Simulation summary

Formula & Space group & Case & Theory & Computed gap between filled and empty levels [eV] & Net spin moment of the cell [μB] & Largest spin moment on one atom [μB] \\
\hline
BaBi2Al2O7 & R32 & Sn substituting for Bi, 1 in 8 & HISS & 2.389 & 1 & 0.111 \\